Computed values

SrS3 [Pc] was studied in PET-MAD-S 1.6 (machine-learned potential), where its V/N equals 25.2 Å^3/atom. HfZr2S2Se4 [P3m1, no. 156] was studied in LDA, where its calculated min. direct gap equals 0.837 eV.